DFT results

amorphous InGaZnO4 (cooled at 270 K/ps), Zn atom (bonded to 4 O at 1.91 to 2.03 Å), defect-free, quenched sample 6; r2SCAN (remark: such values missed their lab check; a learned potential made the glass); zinc-67 quadrupolar coupling C_Q: 13.7 MHz; quadrupole asymmetry parameter η: 0.69
amorphous In-Ga-Zn oxide (In:Ga:Zn = 1:1:4), Zn atom (bonded to 5 O; 3.64 Å from the defect) at an O vacancy holding one H (charge -1; as H on metal; the missing O was bonded to 4 Zn; nearest metals Zn at 1.9 Å, Zn at 2.1 Å, Zn at 2.1 Å, Zn at 2.8 Å and Zn at 3.0 Å); LAK on r²SCAN geometries (remark: such values missed their lab check; a learned potential made the glass; it may ionize in a larger cell; metals trap two of the electrons, and in HSE06 such forms are almost never as stable as charge +1); zinc-67 quadrupolar coupling C_Q: -14.4 MHz
In-Zn-O in the amorphous phase (In:Zn at. ratio 1:1), Zn atom (neighbours O at 1.96, 1.97, 1.97 and 1.98 Å; nearest metal In at 2.94 Å; 2.2 Å from the defect) at an O vacancy (charge +2; the missing O was bonded to 2 In and 1 Zn; nearest metals In at 2.1 Å, Zn at 2.2 Å, In at 2.3 Å, Zn at 2.9 Å and In at 2.9 Å); r2SCAN (remark: such values missed their lab check; a learned potential made the glass); zinc-67 quadrupolar coupling C_Q: -10.1 MHz; quadrupole asymmetry parameter η: 0.83
a-InGaZnO (In:Ga:Zn = 1:2:1), Zn atom (bonded to 4 O; 3.98 Å from the defect) at an O vacancy (charge +2; the missing O was bonded to 3 Ga; nearest metals Ga at 2.5 Å, Ga at 2.6 Å, Ga at 2.8 Å, Zn at 3.5 Å and Ga at 3.6 Å); LAK on r²SCAN geometries (remark: such values missed their lab check; a learned potential made the glass; includes a lasting rearrangement of the glass); zinc-67 quadrupolar coupling C_Q: -17.7 MHz
a-InGaZnO (In:Ga:Zn = 1:3:6), Zn atom (bonded to 4 O; 3.94 Å from the defect) at an O vacancy holding one H (charge +1; as H on metal; the missing O was bonded to 1 In, 2 Ga and 1 Zn; nearest metals Ga at 1.8 Å, Zn at 1.9 Å, In at 2.6 Å, Ga at 2.9 Å and Ga at 3.3 Å); LAK on r²SCAN geometries (remark: such values missed their lab check; a learned potential made the glass; includes a lasting rearrangement of the glass); zinc-67 quadrupolar coupling C_Q: -28.1 MHz
In-Zn-O in the amorphous phase (In:Zn at. ratio 1:3), Zn atom (bonded to 4 O at 1.91 to 2.08 Å), sample 3, generated by quenching, no defect introduced; r2SCAN (remark: such values missed their lab check; a learned potential made the glass); zinc-67 quadrupolar coupling C_Q: 21.1 MHz; quadrupole asymmetry parameter η: 0.64
a-InGaZnO (In:Ga:Zn = 1:1:2), Zn atom (bonded to 5 O; 3.35 Å from the defect) at an O vacancy holding one H (charge +1; as H on metal; the missing O was bonded to 2 Ga and 1 Zn; nearest metals Ga at 1.8 Å, Ga at 2.1 Å, Ga at 3.2 Å, Zn at 3.4 Å and Zn at 3.4 Å); LAK on r²SCAN geometries (remark: such values missed their lab check; a learned potential made the glass; includes a lasting rearrangement of the glass); zinc-67 quadrupolar coupling C_Q: -22.1 MHz
amorphous In-Ga-Zn oxide (In:Ga:Zn = 4:2:3), Zn atom (bonded to 5 O; 2.26 Å from the defect) at interstitial H (charge +1; as a hydroxyl; nearest metals Zn at 2.3 Å, Zn at 2.4 Å, Zn at 2.4 Å, In at 2.5 Å and Ga at 3.0 Å); r2SCAN (remark: such values missed their lab check; a learned potential made the glass); zinc-67 quadrupolar coupling C_Q: 10.0 MHz; quadrupole asymmetry parameter η: 0.71